* nickel (100) surface, bare before adsorption, with 4.2 × 10¹⁴ H atoms/cm² adsorbed, surface unit cell of 0.96 nm²: r2SCAN+rVV10 (remark: a rebuilt layer, which a real surface needn't reach; from a provisional projection) ICOHP_avg,before of retained Ni–Ni back bonds for surface Ni that ends up bonded to 1 added H -1.15 eV, ICOHP_avg,after of retained Ni–Ni back bonds for surface Ni coordinated by 1 added H -0.97 eV